Simulation summary

Crystal; System; Method; Ionization potential [eV]
PtSe4Sn; 2D sheet, -2% biaxial strain in its plane; DFT-LDA; 5.48